DFT results

| Crystal | Symmetry | Case | Method | Remark | Isotropic HFCC of ²⁹Si [MHz] | Anisotropic HF interaction constant b for ²⁹Si (defined by A∥ = a + 2b) [MHz] |
|---|---|---|---|---|---|---|
| α-quartz SiO2 | P3221 | B on Si's site next to interstitial Na, charge +1, spin 1/2, about C1 symmetry, nucleus: Si with 4 O at 1.61 to 1.62 Å, 3.82 Å from the atom with the most spin | DFT-HSE06 | not fully relaxed; the isotropic part lacks core polarization | 1.53 | -0.48 |
| 4H-SiC | P63mc | Al on Si's site next to interstitial F, 4H polytype, charge -1, spin 1/2, on the hexagonal site of Si, about C1 symmetry, nucleus: Si with 4 C at 1.83 to 1.89 Å, 1.83 Å from the atom with the most spin, mean of 2 alike | DFT-HSE06 | this charge is never the stable one; the isotropic part lacks core polarization | 29.3 | -1.22 |
| β-Si3N4 | P63/m | interstitial Rh, charge 0, spin 1/2, about C1 symmetry, nucleus: Si with 4 N at 1.73 to 1.75 Å, 2.72 Å from the atom with the most spin | PBEsol on HSE06 geometries | the isotropic part lacks core polarization | 1.99 | -0.45 |
| zinc-blende SiGe | - | Mn in an interstitial position, an ordered alloy, charge +1, spin 2, about C3v symmetry, nucleus: Si with 1 Mn at 2.40 Å and 4 Ge at 2.40 to 2.47 Å, 2.4 Å from the atom with the most spin | PBEsol on HSE06 geometries | the isotropic part lacks core polarization | 16.6 | 1.22 |